Calculated properties

[rev-vdW-DF2] bare Cu(111) substrate, ordered monolayer of the sulfonic acid C6H6O3S (R-SO3H → RSO3* + ½ H2, R = phenyl), 4.55 molecules per nm², 2 per cell (remark: this kind of calculation missed its lab check): monolayer height, measured from the uncoated surface's highest atom to the molecules' highest atom with H omitted = 7.1 Å
[rev-vdW-DF2] bare W(110), ordered monolayer of the sulfonic acid C12H26O3S (R-SO3H → RSO3* + ½ H2, R = dodecyl), 4.72 molecules per nm², 1 per cell (remark: this kind of calculation missed its lab check): monolayer height, measured from the uncoated surface's highest atom to the molecules' highest atom with H omitted = 15.7 Å
[rev-vdW-DF2] bare TiN(100) surface, ordered monolayer of the amine C8H19N (R-NH2 → RNH2*, R = octyl), 4.48 molecules per nm², 2 per cell (remark: this kind of calculation missed its lab check): monolayer height, measured from the uncoated surface's highest atom to the molecules' highest atom with H omitted = 10.6 Å
[rev-vdW-DF2] bare Mo(110) substrate, ordered monolayer of the alkyne C14H26 (R-C≡CH → RCC* + ½ H2, R = dodecyl), 4.09 molecules per nm², 2 per cell (remark: this kind of calculation missed its lab check): monolayer height, measured from the uncoated surface's highest atom to the molecules' highest atom with H omitted = 13.2 Å
[rev-vdW-DF2] SiO2(0001) (α-quartz, 9.7 geminal SiOH/nm²), ordered monolayer of the silanetriol C6H7F9O3Si (O-H* + R-Si(OH)3 → O-Si(OH)2R* + H2O, R = 1H,1H,2H,2H-perfluorohexyl), 3.25 molecules per nm², 2 per cell (remark: this kind of calculation missed its lab check; the silanes aren't cross-linked): monolayer height, measured from the uncoated surface's highest atom to the molecules' highest atom with H omitted = 10.6 Å
[rev-vdW-DF2] bare Co(0001) substrate, ordered monolayer of the alkyne C14H26 (R-C≡CH → RCC* + ½ H2, R = dodecyl), 4.76 molecules per nm², 1 per cell (remark: this kind of calculation missed its lab check): monolayer height, measured from the uncoated surface's highest atom to the molecules' highest atom with H omitted = 14.4 Å
[rev-vdW-DF2] hydroxylated α-Al2O3(0001), with 15.3 bridging OH per nm², ordered monolayer of the aminosilane C15H35NSi (O-H* + R-SiMe2(NMe2) → O-SiMe2R* + HNMe2, R = undecyl), 2.56 molecules per nm², 2 per cell (remark: this kind of calculation missed its lab check): monolayer height, measured from the uncoated surface's highest atom to the molecules' highest atom with H omitted = 9.6 Å
[rev-vdW-DF2] bare Ag(111), ordered monolayer of the thiol C12H10S (R-SH → RS* + ½ H2, R = biphenyl-4-yl), 3.97 molecules per nm², 2 per cell (remark: this kind of calculation missed its lab check; without the metal adatoms that real thiolates bind): monolayer height, measured from the uncoated surface's highest atom to the molecules' highest atom with H omitted = 9.1 Å
[rev-vdW-DF2] clean (001) surface of monoclinic WO3, ordered monolayer of the thiol C2H6S (R-SH → RS* + H*, R = ethyl, H* on a surface anion), 3.69 molecules per nm², 2 per cell (remark: this kind of calculation missed its lab check; protons moved, so the layer isn't quite the equation's product): monolayer height, measured from the uncoated surface's highest atom to the molecules' highest atom with H omitted = 2.4 Å
[rev-vdW-DF2] pristine (101) face of TiO2 in the anatase structure, ordered monolayer of the phosphonic acid C12H27O3P (R-PO(OH)2 → RPO3H* + H*, R = dodecyl, H* on a surface anion), 3.45 molecules per nm², 2 per cell (remark: this kind of calculation missed its lab check): monolayer height, measured from the uncoated surface's highest atom to the molecules' highest atom with H omitted = 12.1 Å
[rev-vdW-DF2] bare rutile SnO2(110), ordered monolayer of the thiol C18H38S (R-SH → RS* + H*, R = octadecyl, H* on a surface anion), 4.66 molecules per nm², 2 per cell (remark: this kind of calculation missed its lab check; sensitive to the slab's thickness; the slab's gap closes, so charge may pass between its sides): monolayer height, measured from the uncoated surface's highest atom to the molecules' highest atom with H omitted = 19.4 Å
[rev-vdW-DF2] bare Ru(0001) substrate, ordered monolayer of the thiol C8H18S (R-SH → RS* + ½ H2, R = octyl), 4.54 molecules per nm², 2 per cell (remark: this kind of calculation missed its lab check): monolayer height, measured from the uncoated surface's highest atom to the molecules' highest atom with H omitted = 10.1 Å
[rev-vdW-DF2] bare wurtzite ZnO(10-10), ordered monolayer of the phosphonic acid C7H9O3P (R-PO(OH)2 → RPO3H* + H*, R = benzyl, H* on a surface anion), 2.39 molecules per nm², 2 per cell (remark: this kind of calculation missed its lab check; protons moved, so the layer isn't quite the equation's product): monolayer height, measured from the uncoated surface's highest atom to the molecules' highest atom with H omitted = 5.2 Å
[rev-vdW-DF2] H/Si(111) (1 ML, on-top sites), ordered monolayer of the alkyne C20H38 (Si-H* + R-C≡CH → Si-CH=CHR*, R = octadecyl), 3.13 molecules per nm², 2 per cell (remark: this kind of calculation missed its lab check): monolayer height, measured from the uncoated surface's highest atom to the molecules' highest atom with H omitted = 15.5 Å
[rev-vdW-DF2] clean (-111) surface of monoclinic HfO2, ordered monolayer of the thiol C7H8S (R-SH → RS* + H*, R = benzyl, H* on a surface anion), 2.29 molecules per nm², 1 per cell (remark: this kind of calculation missed its lab check): monolayer height, measured from the uncoated surface's highest atom to the molecules' highest atom with H omitted = 3.6 Å
[rev-vdW-DF2] bare Ta(110), ordered monolayer of the carboxylic acid C5H10O2 (R-COOH → RCOO* + ½ H2, R = butyl), 4.35 molecules per nm², 1 per cell (remark: this kind of calculation missed its lab check; a carboxylate has bent over, and binds through its carbon too): monolayer height, measured from the uncoated surface's highest atom to the molecules' highest atom with H omitted = 5.8 Å
[rev-vdW-DF2] β-phase Si3N4(0001) (areal densities: OH 6.0 nm⁻², NH 6.0 nm⁻²), ordered monolayer of the silanetriol C4H12O3Si (O-H* + R-Si(OH)3 → O-Si(OH)2R* + H2O, R = butyl), 4 molecules per nm², 2 per cell (remark: this kind of calculation missed its lab check; the silanes aren't cross-linked): monolayer height, measured from the uncoated surface's highest atom to the molecules' highest atom with H omitted = 6.7 Å
[rev-vdW-DF2] bare Pt(111) substrate, ordered monolayer of the thiol C18H38S (R-SH → RS* + ½ H2, R = octadecyl), 5 molecules per nm², 1 per cell (remark: this kind of calculation missed its lab check): monolayer height, measured from the uncoated surface's highest atom to the molecules' highest atom with H omitted = 21.4 Å
[rev-vdW-DF2] bare Cu2O(111) surface, ordered monolayer of the alcohol C10H5F17O (R-OH → RO* + H*, R = 1H,1H,2H,2H-perfluorodecyl, H* on a surface anion), 2.15 molecules per nm², 2 per cell (remark: this kind of calculation missed its lab check; a non-stoichiometric surface may be more stable; protons moved, so the layer isn't quite the equation's product; includes a rearrangement of the surface): monolayer height, measured from the uncoated surface's highest atom to the molecules' highest atom with H omitted = 8.9 Å